DFT results

| formula | space group | system | theory | remark | result |
|---|---|---|---|---|---|
| RhNi5Cu4 intermetallic | No. 123 | - | r²SCAN | doubtful | spin polarization around the Fermi energy -55.81 % |
| Fe9Ge | C2/m | spins ferromagnetic | GGA-PBEsol | - | spin polarization around the Fermi energy -1.10 %; largest atomic spin magnetic moment 2.326 Bohr magnetons |